First-principles data

Calculations on MoH2Cp2 adsorbed on Si-terminated tetragonal MoSi2(112) precovered with 4.8 CH3 per nm² (1.65 nm² cell) with RPBE//rev-vdW-DF2 (remark: a rough estimate, and no saddle) yield an energy for the molecule to squeeze through the adlayer, with the gas-phase molecule as zero of 2.29 eV.
With harmonic transition-state theory on rev-vdW-DF2, we obtain for the elementary step CH₃CH₂OH* → CH₃CH₂O* + H* on the Ru(0001) surface precovered by 1.9 chd nm⁻² (1.59 nm² cell, chd: 1,3-cyclohexadiene) (remark: this method missed its lab check on clean surfaces' barriers; any barrier to entering the layer is left out) a log10 of the reactive sticking probability at 300 °C, assuming no blocking by the layer of -1.4.
Calculations on an N atom (in C2H6N; bonded to 2 C, and to Hf of the surface; N-C 1.45 to 1.46 Å, N-surface Hf 2.14 Å) of the adsorbed product of the step Hf(NMe2)3* → Hf(NMe2)2* + NMe2* (earlier: Hf(NMe2)4 dissociates at its bond to NMe2) on bare monoclinic-phase HfO₂ (1̄11) substrate (coverage 0.76 per nm²) with HSE06 ΔSCF on r²SCAN+rVV10 geometries (remark: its lab check passed, but had no case like this; the product may have lower forms) yield a N 1s core ionization energy (relative to the vacuum level of the surface with no adsorbate, calibrated using one experimental peak) of 402.17 eV.
Calculations on gaseous TeCl(NEt2) (name: chloro(diethylamido)tellurium) with binary-encounter-Bethe (BEB) theory on Hartree-Fock orbitals with an ωB97M-V threshold (remark: not checked against measurements) yield a rate coefficient for ionization by electron impact (Maxwell–Boltzmann distribution, k_BT_e = 2 eV) of 8.2e-16 m³/s, a rate coefficient for ionization by electron impact (Maxwell–Boltzmann distribution, k_BT_e = 3 eV) of 5.4e-15 m³/s, a rate coefficient for ionization by electron impact (Maxwell–Boltzmann distribution, k_BT_e = 5 eV) of 3.1e-14 m³/s and a rate coefficient for ionization by electron impact (Maxwell–Boltzmann distribution, k_BT_e = 10 eV) of 1.5e-13 m³/s.
Calculations on an In atom (bonded to 5 O; 3.96 Å from the defect) at an O vacancy holding one H (charge -1; as H on metal; the missing O was bonded to 2 In and 1 Ga; nearest metals Ga at 1.6 Å, In at 2.4 Å, In at 2.5 Å, Ga at 3.2 Å and Ga at 3.4 Å) in amorphous In-Ga oxide (In:Ga = 1:2) with LAK on r²SCAN geometries (remark: such values missed their lab check, which had only other elements; a learned potential made the glass; metals trap two of the electrons, and in HSE06 such forms are almost never as stable as charge +1; includes a lasting rearrangement of the glass) yield a QCC C_Q for In-115 of 214 MHz.
With PBEsol on r²SCAN+rVV10 geometries, we obtain for a wurtzite-phase Al₀.₆₇Sc₀.₃₃N(0001) layer between two molybdenum (110) contacts held at the same potential (8 cation planes thick, ordered alloy with zigzag chains of the rarer cation, bcc Mo strained to fit the film, abrupt single-domain model, with Pt in place of the metal of the electrode's first plane at its top interface, at the bottom electrode) (remark: the same calculation in r2SCAN+rVV10 missed its lab check; an electrode reconstructed; includes any change in the interface's bonding) an electron barrier change ΔΦn upon polarization switching (away from the electrode minus toward it) of -0.26 eV.
Calculations on an O atom (bonded to 1 In and 3 Zn; 3.20 Å from the defect) at an O vacancy with one H 3.4 Å away (charge -1; as H on metal; the missing O was bonded to 3 In and 1 Zn; the metals nearest to the vacant site are Zn at 1.6 Å, In at 1.9 Å, In at 1.9 Å, In at 2.8 Å and In at 3.4 Å) in amorphous indium zinc oxide with an atomic In:Zn ratio of 1:1 with LAK on r²SCAN geometries (remark: such values missed their lab check; a learned potential made the glass; it may ionize in a larger cell; metals trap two of the electrons, and in HSE06 such forms are almost never as stable as charge +1) yield a ¹⁷O quadrupole coupling constant (C_Q) of 2.62 MHz.
With r2SCAN, we obtain for a Zn atom (with a share of the trapped electrons; neighbours O at 2.06 and 2.08 Å; H at 1.60 Å; nearest metal Zn at 2.61 Å; 1.48 Å from the defect) at an O vacancy with one H 2.5 Å away (charge -1; as H on metal; the missing O was bonded to 1 In and 3 Zn; the metals nearest to the vacant site are Zn at 1.5 Å, Zn at 1.7 Å, In at 2.1 Å, Zn at 2.1 Å and Zn at 3.1 Å) in amorphous In-Zn oxide (In:Zn = 1:3) (remark: not checked against measurements; a learned potential made the glass; it may ionize in a larger cell; metals trap two of the electrons, and in HSE06 such forms are almost never as stable as charge +1; without the cell's charged background, about 0.2 eV higher per unit of positive charge; with the core hole its sign may differ) a Zn 1s binding energy shift without final-state effects, relative to the Zn average in the defect-free film of 1.25 eV and a Zn 1s binding energy shift without final-state effects, relative to the same atom in the absence of the defect of 1.01 eV.
With DD-PBE0 on HSE06 geometries, we obtain for Mn_Si in 3C-SiC (space group F4̄3m, no. 216) (3C polytype, charge 0, spin 3/2, about Cs symmetry, nucleus: Mn with 4 C at 1.97 to 1.99 Å, part of the defect and with the most spin) a ∫(ρ↑ − ρ↓) dV over the atom's Voronoi cell of 3.111 electrons.
Calculations on the Al_Mg-Ti_Mg associate in rock-salt MgO (charge +1, spin 1, about C2v symmetry, nucleus: Ti with 6 O at 2.14 to 2.17 Å, part of the defect and with the most spin) with r²SCAN on HSE06 geometries (remark: transition-metal guests' couplings missed their lab check; much of the isotropic part may be the PAW potential's error; the orbital term is left out, and may be large; in a test radical the isotropic part was over 25% off the all-electron value) yield an A_iso(⁴⁷Ti) of 18.4 MHz.
With HSE06, we obtain for the C_B-C_N associate in h-BN (at the measured lattice, charge 0, C2v symmetry, local vibrational mode: the only one, shared by the defect's C and C) (remark: may lie within the host's longitudinal optical band) an ω_harm of 1606 cm⁻¹.
Calculations on C on N's site in Si2N2O (space group Cmc21) (net spin 1 μB at charge 0 and 0 μB at charge -1) with r2SCAN (remark: from an extrapolated curve; such barriers missed their lab check, and real ones can be far lower) yield a classical hole capture barrier at charge -1 from the configuration coordinate diagram of 0.42 eV.
With optB88-vdW on rev-vdW-DF2 geometries, we obtain for an ordered monolayer of the carboxylic acid C8H8O2 (R-COOH → RCOO* + ½ H2, R = benzyl) on pristine Cu(100) (remark: not checked against measurements; a small difference, which magnifies errors) a differential reaction energy per molecule from 3.94 to 4.51 molecules/nm² (negative = favorable) of -1.3 eV and a differential reaction energy per molecule from 4.51 to 5.26 molecules/nm² (negative = favorable) of -0.3 eV.
Calculations on the second transition state in the aqueous cleavage of the Si-H bond of Si(OH)3-H by HF2⁻ with NH4⁺ (3 further explicit waters, etchant at 1 mol/L, its parts already together, associative path; at this point: Si-H breaks and H transfer) with ωB97M-V/SMD//B3LYP-D4 yield a Wiberg bond index of the Si–H bond to the leaving group of 0.31, an IAO charge on the central Si atom of 1.86 e and a net atomic charge of the leaving H from IAO population analysis of -0.28 e.
Calculations on interstitial Zn in wurtzite GaN (space group P63mc) (neutral, averaged over directions) with HSE06 (partly with r²SCAN force constants) + T-matrix and Boltzmann transport (remark: the same calculation in r2SCAN missed its lab check) yield a defect concentration for a 10% reduction in lattice thermal conductivity at 300 K of 4.5e+18 per cm³ and a defect concentration for a 50% reduction in lattice thermal conductivity at 300 K of 6.6e+19 per cm³.
Calculations on gaseous SiH2(OH) (name: dihydrido(hydroxo)silicon) with binary-encounter-Bethe (BEB) theory on G0W0 levels//ωB97X-D3(BJ) (remark: not checked against measurements) yield a rate coefficient for ionization by electron impact (Maxwell–Boltzmann distribution, k_BT_e = 2 eV) of 2.4e-16 m³/s, a rate coefficient for ionization by electron impact (Maxwell–Boltzmann distribution, k_BT_e = 3 eV) of 1.6e-15 m³/s, a rate coefficient for ionization by electron impact (Maxwell–Boltzmann distribution, k_BT_e = 5 eV) of 9.3e-15 m³/s and a rate coefficient for ionization by electron impact (Maxwell–Boltzmann distribution, k_BT_e = 10 eV) of 4.5e-14 m³/s.
Calculations on a non-defective Si-O bond near the SiO₂-on-GaN(11̄00) interface (1.3 Å into the amorphous SiO2 from interface 1, total charge 0, reaction: among the atoms of Si-O + a free H atom, a step that forms O-H) with r²SCAN+rVV10 + transition-state theory with a kT/h prefactor (remark: one path at one site in one model; a more direct path may be much lower; not checked against measurements) yield a log10 kf (kf in s⁻¹, ZPE-corrected) at 125 °C of 1.3 and a log10 kf (kf in s⁻¹, ZPE-corrected) at 400 °C of 6.3.
With PBEsol, we obtain for Ca-W co-doped m-HfO₂ (P21/c), 6.25 cat% Ca and 6.25 cat% W (stress-free, one quasi-random Hf28Ca2W2O64 cell) a mean static dielectric constant at fixed strain of 19.6, a lowest principal static dielectric constant at constant strain of 15.9, an intermediate principal value of the clamped static dielectric tensor of 20.6 and a highest principal static k value at fixed strain of 22.2.
With HSE06-D3(BJ)//r²SCAN+rVV10, we obtain for the etch step (*N)3SiF + FNO(g) → (*N)2SiF2 + *N(NO) (FNO breaking the Si-N back bond) on amorphous Si₃N₄ terminated with 4.3 F atoms and 4.3 NH groups per nm² (at the Si that starts bonded to F at 1.58, N at 1.73, N at 1.77 and N at 1.80 Å, whose 1.77 Å bond breaks, 1.16 nm² cell) (remark: its edge-sharing tetrahedra may be unusually reactive; one patch of a glass that a learned potential made; one site of one small amorphous model; the surface is metastable, as it has a lower form) a calculated thin-slab band gap including surface states with the products adsorbed of 4.31 eV.
Calculations on the aqueous cleavage of the Ta-O bond of TaO(OH)2-OTaO(OH)2 (a cluster model of Ta2O5) by OH⁻ (1 further explicit water, etchant at 1 mol/L, hydrolysis) with LC-ωPBE-D3(BJ)/SMD//B3LYP-D4 (remark: this method missed its lab check; the change with temperature is unreliable; the metal has fewer neighbors than in many solids, so may react far more easily than its film; the metal may hold too few waters; with so few waters the barrier may be far off; ωB97M-V's barriers on metals are below measured ones; forms with a further bridge, which can be much lower, were left out) yield a log10 of the per-bond transition state theory rate in s⁻¹ at 80 °C in 1 M etchant of 5.5.
Calculations on an O vacancy in the interfacial region of orthorhombic HfO₂(100) on amorphous SiO₂ (1.9 Å into the amorphous SiO2 from interface 1, at a site bonded to 2 Si, Fermi level at the VBM of orthorhombic HfO2, against O2 molecules) with HISS (remark: one site in one model; not checked against measurements) yield a formation energy (q = +1) of 4.29 eV and a formation energy (q = 0) of 5.26 eV.
Calculations on interstitial H close to the a-SiO₂/(2̄01)-oriented β-Ga₂O₃ interface (5.2 Å into the β-Ga2O3 from interface 2, bonded to 1 O at charge +1, bonded to 2 Ga at charge -1) with HSE06 (remark: one site in one model; one charge is only metastable; the H stays a proton, with its electrons on the stack's own atoms; its depth differs with its charge; this method missed its lab check) yield a (+1/0) charge transition level above the VBM of β-Ga₂O₃ of 4.70 eV, a transition level below conduction band of β-Ga2O3 (+1/0) of -0.51 eV, a Fermi level above the amorphous SiO₂ VBM at which charge states +1 and 0 have equal formation energy of 5.10 eV and an energy from the +1/0 transition level up to the amorphous SiO₂ CBM of 2.37 eV.
With transition-state theory on RPBE with PBEsol's prefactor, we obtain for a stepped V(110) surface with a single Ir adatom at a close-packed step (remark: the same calculation in r2SCAN+rVV10 missed its lab check on barriers; the program warned about an electronic state) a terrace hopping rate per path at 25 °C of 54000 s⁻¹, a terrace hopping rate per path at 100 °C of 1.7e+06 s⁻¹, a terrace hopping rate per path at 250 °C of 8.3e+07 s⁻¹ and a terrace hopping rate per path at 400 °C of 7.3e+08 s⁻¹.
With r²SCAN+rVV10, we obtain for the reaction PH3(g) + Cl* → PH2* + HCl(g) (exchange with a surface group; the molecule's H atom bonds to the surface group's Cl atom, and the rest of the molecule stays on the surface) at a surface Ga atom on otherwise clean GaAs(111)A (2×2) (a neighbouring As bears H, 1.66 nm² cell) a ΔZPE_ads before reaction of 0.07 eV and a ZPE(separated products) − ZPE(separated reactants) of -0.04 eV.